First-principles data

diamond cubic Si (Fd-3m), interstitial Si, net spin 0 μB at charge +2 and 1 μB at charge +1 by HSE06 (remark: one charge is never the lowest (negative U)) → (2+/1+) thermodynamic transition level above the valence band edge 0.69 eV, (2+/1+) thermodynamic transition level below the conduction band edge 0.45 eV
4H-carborundum, vanadium substitutional on Si next to a Ga substitutional on Si, Si(h) and Si(k) sites, total magnetization 0 μ_B (q = 0) and 1 μ_B (q = -1) by HSE06 → (0/1−) thermodynamic transition level above the valence band edge 1.55 eV, (0/1−) thermodynamic transition level below the conduction band edge 1.59 eV